[r²SCAN molecular dynamics] bare MgO(100) modified by 2:1 F-for-O replacement (5.7/nm²), recoil ejection of F from the surface, outward normal impulse on an outermost fluorine atom bound to the surface via 3 magnesium neighbors, recoil energy 10.26 eV, one trajectory in a 1.41 nm² simulation cell at 0 K (remark: the fragment may still share charge with the slab where its flight was stopped): E_kin,⊥ of the F atom at 5.31 fs = 9.93 eV, E_kin,⊥ of the F atom at 10.78 fs = 8.98 eV, E_kin,⊥ of the F atom at 15.6 fs = 7.89 eV, E_kin,⊥ of the F atom at 21.82 fs = 6.52 eV, E_kin,⊥ of the F atom at 28.63 fs = 5.28 eV, E_kin,⊥ of the F atom at 34.81 fs = 4.41 eV